Crystal	Space group	System	Theory	Result
tungsten oxytetrabromide	I4, #79	antisite O on the Br sublattice (O_{Br})	hybrid DFT (HSE06)	transition level above valence band (+1/0) 0.56 eV; transition level below conduction band (+1/0) 1.24 eV; transition level above valence band (0/-1) 1.11 eV; transition level below conduction band (0/-1) 0.69 eV
3C-silicon carbide	-	Li-on-Si substitution (Li_{Si})	hybrid DFT (HSE06)	transition level above valence band (-2/-3) 2.20 eV; transition level below conduction band (-2/-3) 0.03 eV